Simulation summary

With HISS, we obtain for Sn-site Bi ($\mathrm{Bi_{Sn}}$) (site 2 of 4) in VSn$_{4}$S$_{3}$Se$_{7}$ (P3m1) (1 in every 12 substituted) a maximum spin magnetic moment on a single atom of 2.036 Bohr magnetons.
Calculations on S-site Cl ($\mathrm{Cl_{S}}$) in Cu$_{3}$VS$_{3}$Se (R3m) (1 in every 12 substituted) with DFT-r2SCAN yield a cell spin magnetic moment of 1 Bohr magnetons and a maximum spin magnetic moment on a single atom of 0.996 Bohr magnetons.
Calculations on a film, in (101) orientation, of Sc$_{3}$CuAl$_{2}$ (approx. thickness: 12 Å, orientation: {310} (parent cubic basis), substitution: Mg for outermost Al) with DFT-HSE06 yield a WF of 3.07 eV.
Calculations on Sr2CuO2ClI (I4mm) with DFT-PBEsol yield a density of states within about 0.2 eV of the Fermi energy of 0.129 states/eV per atom, a polycrystalline shear modulus in the Voigt-Reuss-Hill approximation of 25.92 GPa, a Young's modulus (Voigt–Reuss–Hill average) of 63.50 GPa, an elastic stiffness constant C$_{11}$ of 130.0 GPa, an elastic stiffness constant C$_{12}$ of 50.80 GPa and an elastic stiffness constant C$_{13}$ of 17.74 GPa.
With PBEsol+U, we obtain for CsTlZn$_{2}$Sb$_{2}$ (P$\bar{3}$m1) a calculated E$_{g}$ (direct) of 0.433 eV.
With MACE-MPA-0 (machine-learned potential), we obtain for the (001) face of TaNb$_{11}$ (Immm) (4.9 Å thick) a surface energy γ of 2.26 J/m^2.
Calculations on the (11$\bar{2}$0) face of SnSi$_{3}$C (R3m) (7.4 Å thick) with DFT-r2SCAN yield a surface energy γ of 0.84 J/m^2.
With DFT-HSE06, we obtain for Mo$_{2}$Ir$_{3}$Rh$_{3}$ (P$\bar{6}$m2) a density of states within about 0.4 eV of the Fermi energy of 0.577 states/eV per atom.
With optB86b-vdW, we obtain for Al$_{5}$P$_{2}$As$_{2}$Sb (Cm) a hole effective mass m$_{h}$* harmonically averaged over directions of 0.359 m_0.
Calculations on the (010) face of ScGaN$_{2}$ (C2/m) (4.6 Å thick) with DFT-r2SCAN (remark: doubtful: the cell's symmetry or starting geometry may have kept it from a lower structure) yield a surface energy γ of 2.75 J/m^2.
With DFT-PBEsol, we obtain for the (010) face of Y$_{2}$Fe$_{2}$CSn$_{2}$ (C2/m) (4.1 Å thick) a mean nearest-neighbour distance of 2.141 angstrom, a distance between the top and bottom atomic planes of the slab of 3.075 angstrom and a shortest interatomic distance of 1.740 angstrom.
With DFT (LDA), we obtain for a neutral As vacancy ($\mathrm{V_{As}}$) (site 2 of 3) in In$_{6}$NAs$_{5}$ (Cm) (36-atom supercell, elemental reference states) (remark: doubtful: it includes the strain energy of another functional's geometry) a formation enthalpy of 2.09 eV.